clean α-Al2O3(0001) surface, O atom (in C2F3O2; bonded to C, and to Al of the surface) of reacted CF3COOH (split into C2F3O2 (on Al) and H (on O)), 0.73 nm⁻² coverage by r²SCAN on r²SCAN+rVV10 geometries (remark: other products may be lower) => ground-state Bader charge of O -1.33 e, final-state Bader charge of O, including the core-hole charge -0.75 e, change in adsorbate Bader electron population from the ground state to the core-hole state (overestimates electron transfer) 0.17
α-cristobalite SiO2(101) with 4.9 single silanols per nm², surface O atom (bonded to Si, and to Al of the adsorbate; 0.4 Å below the adsorbate-free surface's top heavy atom) beside the adsorbed product of the step Al-O-H* + HfCl4 → Al-O-HfCl3* + HCl (earlier: AlMe3 monomer binds at O-H and loses Me as CH4, then H2O replaces the grafted group's Me with OH, releasing CH4 (twice)), coverage 0.61 per nm² by r²SCAN on r²SCAN+rVV10 geometries (remark: the product may have lower forms) => ground-state Bader charge of O -1.62 e, final-state Bader charge of O, including the core-hole charge -0.88 e
monoclinic HfO2 [P21/c, #14], oxygen-site fluorine paired with interstitial nitrogen, net charge 0, at the O lattice position having 3 Hf atoms 2.04 to 2.14 Å away by r²SCAN => net atomic charge from Bader analysis for one O atom 0.7 Å from the center of the defect -0.87 e, net atomic charge from Bader analysis for one Hf atom 1.6 Å from the center of the defect 2.61 e, net atomic charge from Bader analysis for one O atom 2.4 Å from the center of the defect -1.29 e, q_Bader(Hf) at 2.7 Å from the defect centre (mean of 2 atoms, lower-valued of 2 distinct sets there) 2.60 e, net Bader charge of one hafnium atom located 2.7 Å from the center of the defect, for the higher-valued of 2 kinds of site there 2.67 e, net atomic charge from Bader analysis for one O atom 2.7 Å from the center of the defect -1.35 e
amorphous HfO2 between TiN(001) electrodes with 5.2 more O per nm², O atom (bonded to 1 Ti at 1.89 Å and 2 Hf at 2.06 to 2.26 Å; 1.9 Å into the amorphous HfO2 from the electrode's outer plane) in a stack by r²SCAN (remark: one small model of the interface; the stack has a lower, rebuilt form) => ground-state Bader charge of O -1.28 e, screening charge (electrons gained) on the core-hole atom in bands within roughly 1 eV of EF 0.00
monoclinic ZrO2 [P21/c], Ge on Zr's site next to interstitial O, charge 0, on the O site with 4 Zr at 2.15 to 2.27 Å, atom: O with 1 O at 1.44 Å, 1 Ge at 1.91 Å and 2 Zr at 2.26 to 2.66 Å, part of the defect by r²SCAN => ground-state Bader charge of O -0.70 e
InGaZnO4 [P2/m, #10], zinc-site lithium paired with gallium-site tin, Ga and Zn ordered in rows, charge 0, atom: O with 1 Ga at 1.89 Å, 1 Zn at 2.01 Å, 1 Li at 2.08 Å and 1 Sn at 2.08 Å, 2.1 Å from the defect by r²SCAN => ground-state Bader charge of O -1.31 e, defect-induced change in the Bader charge on oxygen -0.01 e
TiB2 [P6/mmm, #191], oxygen trapped by the boron vacancy, nearest neighbors of O: 1 B by r²SCAN => Bader charge on O -1.52 e, QTAIM atomic basin volume of O 9.1 Å3
zincite (ZnO), zinc-site indium paired with zinc-site magnesium, charge state +1 by r²SCAN => net atomic charge from Bader analysis for one O atom 1.2 Å from the center of the defect -1.34 e, net atomic charge from Bader analysis for one O atom 2.0 Å from the center of the defect -1.36 e, average Bader charge of 2 O atoms 2.7 Å from the defect center -1.26 e, average Bader charge of 4 Zn atoms 2.9 Å from the defect center 1.27 e, average Bader charge of 2 O atoms 3.1 Å from the defect center -1.36 e, net atomic charge from Bader analysis for one O atom 3.5 Å from the center of the defect -1.26 e
bixbyite In2O3 [Ia-3], C on O's site, charge +2, atom: O with 1 C at 1.28 Å and 2 In at 2.34 to 2.39 Å, 1.3 Å from the defect by r²SCAN => ground-state Bader charge of O -1.27 e, defect-induced change in the Bader charge on oxygen 0.02 e
HfZrO4 [Pc, #7], hafnium-site antimony, polar orthorhombic phase, alternating Hf/Zr (001) layers, charge state -1 by r²SCAN => net atomic charge from Bader analysis for one O atom 3.4 Å from the center of the defect -1.32 e, average Bader charge of 2 Zr atoms 3.5 Å from the defect center 2.67 e, average Bader charge of 2 Zr atoms 3.6 Å from the defect center 2.67 e, net atomic charge from Bader analysis for one Hf atom 3.6 Å from the center of the defect 2.65 e, net atomic charge from Bader analysis for one Hf atom 3.7 Å from the center of the defect 2.65 e, net atomic charge from Bader analysis for one Zr atom 4.0 Å from the center of the defect 2.66 e
excess oxygen atom in a-Ru72B28, in one cell, at the most stable site, with nearby atoms B 1.40, B 1.44, Ru 2.03 Å away by r²SCAN (remark: a learned potential made the glass) => Bader charge on O -1.58 e, est. partial vol. of O 8.3 Å3, Δr_max over all host atoms (found for B) 0.69 angstrom
clean TiN(100) slab, O atom (bonded to Ti of the surface) of reacted N2O (split into N2 (on Ti) and O (on Ti)), 0.86 nm⁻² coverage by r²SCAN on r²SCAN+rVV10 geometries (remark: other products may be lower) => ground-state Bader charge of O -0.96 e, final-state Bader charge of O, including the core-hole charge -0.63 e, change in adsorbate Bader electron population from the ground state to the core-hole state (overestimates electron transfer) 0.73
pristine p(2×2)-reconstructed Si(100) with buckled dimers, O atom (bonded to C, and to Si of the surface; O-C 1.31 Å, O-surface Si 1.83 Å) of intact adsorbed Cr(CO)6, 0.85 nm⁻² coverage by r²SCAN on r²SCAN+rVV10 geometries (remark: less sure, as electrons probably drifted into a level that the hole pulls down) => final-state Bader charge of O, including the core-hole charge -0.82 e, change in adsorbate Bader electron population from the ground state to the core-hole state (overestimates electron transfer) 0.35
amorphous Al2O3 sandwiched between Mo(110) electrodes with 6.2 additional O atoms/nm², O atom (bonded to 2 Al at 1.75 to 1.79 Å and 1 Mo at 2.15 Å; 2.2 Å into the amorphous Al2O3 from the electrode's outer plane) in a stack by r²SCAN (remark: one small model of the interface; the stack has a lower, rebuilt form) => ground-state Bader charge of O -1.60 e, screening charge (electrons gained) on the core-hole atom in bands within roughly 1 eV of EF -0.02
a-ZrO2 between two TiN(001) contacts, O atom (bonded to 4 Zr at 2.05 to 2.50 Å; 4.4 Å into the amorphous ZrO2 from the electrode's outer plane) in a stack by r²SCAN (remark: one small model of the interface; the stack has a lower, rebuilt form) => ground-state Bader charge of O -1.34 e, screening charge (electrons gained) on the core-hole atom in bands within roughly 1 eV of EF 0.00
Si3N4(0001) (β phase, OH: 6.0 nm⁻², NH: 6.0 nm⁻²), surface O atom (bonded to H and Si; accepting an H bond from N, donating an H bond to N; level with the surface's top heavy atom; one of 9 alike) by r²SCAN on r²SCAN+rVV10 geometries (remark: the surface is metastable, as it has a lower form) => ground-state Bader charge of O -1.48 e, final-state Bader charge of O, including the core-hole charge -0.88 e